Formula; Case; Method; Remark; Result
amorphous SiO₂ surface model (OH coverage = 4.1 nm⁻²); "band of the Si-O stretch of OH bonded to Si (mixed with the motion of the slab's own bonds; the lower in wavenumber of 2 such; 4 modes per cell) at the reacting site before the step O-H* + O-Ru(C5H5)* → (O)2Ru* + CpH (earlier: RuCp2 binds at O-H and loses Cp as CpH), 1.5 nm² cell"; r2SCAN+rVV10; "not checked against measurements; one small patch, and a learned potential made the glass"; IR band intensity per simulation cell (electric field along the surface normal) 90 km/mol
β-Si₃N₄(0001) functionalized with NH₂ at 6.0/nm² and NH at 6.0/nm²; band of the antisymmetric N-H stretch of NH2 bonded to Hf (one mode per cell) at the reacting site before the step N-Hf(NH2)(NMe2)2* + NH3 → N-Hf(NH2)2(NMe2)* + HNMe2 (earlier: Hf(NMe2)4 binds at N-H and loses NMe2 as HNMe2, then NH3 replaces the grafted group's NMe2 with NH2, releasing HNMe2), 1.5 nm² cell; DFT-PBEsol; "not checked against measurements; rough, from few k-points"; infrared intensity per cell, sum of the two in-plane polarizations 0.2 km/mol
Si(100)-(2×1), with one H on each dimer atom; "band of the antisymmetric Hf-O stretch of O bonded to C and Hf (mixed with the O-C stretch of CH3 bonded to O; one mode per cell) at the reacting site after the step Si-H* + Hf(OMe)4 → Si-Hf(OMe)3* + MeOH, 1.2 nm² cell"; rev-vdW-DF2; "not checked against measurements; the product may have lower forms"; IR band intensity per simulation cell (electric field along the surface normal) 0.0 km/mol